compound; system; theory; remark; net spin moment, q = +3 [μB]; closest-neighbor bond length of the Ga atom, to O, charge state +3 [angstrom]; Q(Ga) from IAO analysis, charge state +3 [e]
interstitial Ga near the interface in model 2 of a-SiO2 on a-InGaZnO4; 2.3 Å into the amorphous SiO2 from interface 2, bonded to 5 O at charge +3, bonded to 1 O at charge +1; DFT-HSE06; "one site in one model; its depth differs with its charge"; 0.00; 1.876; 1.10